Simulation summary

Si0.5Ge0.5(100) 2×1 with a single H bonded to each dimer atom, etch step (*Ge)2(*SiH)GeH + CF3(g) → (*Ge)2(*SiH)Ge• + CHF3(g) (CF3• taking H), in-plane supercell area: 1.22 nm2; r2SCAN+rVV10 (remark: this method missed its lab check on barriers; no saddle was found; one random arrangement of the alloy; semilocal DFT tends to lower or remove radicals' barriers; the barrier from the intact adsorbed state is unknown); activation barrier (from the start of the path) 0.00 eV; overall barrier (largest rise from any state to a later one, desorption included) 0.18 eV